Computed values

compound, case, theory, remark, low-frequency dielectric constant
CdI2-type NiO2, biaxially strained by -0.75% in the (0001) plane, PBE+D3(BJ), doubtful, 15.1